{"formula": "Ta2AlC", "sg": "P63/mmc, No. 194", "case": "N diffusing interstitially, highest saddle point for diffusion in the (001) plane, N coordinated by 2 Al and 1 Ta", "xc": "r2SCAN", "ħω of N (softer of two modes perpendicular to the path, fixed host) [meV]": 67, "higher vibrational energy ħω of N perpendicular to the migration path (host atoms fixed) [meV]": 81}
{"formula": "WSi2", "sg": "I4/mmm, No. 139", "case": "N interstitial defect, energetically preferred site, N with 2 Si and 2 W neighbors", "xc": "r2SCAN", "lowest of the three local vibrational mode energies of N (host atoms fixed) [meV]": 66, "intermediate ħω of the three localized N modes in a rigid host lattice [meV]": 85, "energy of the highest of the three local vibrational modes of N in a frozen host lattice [meV]": 94}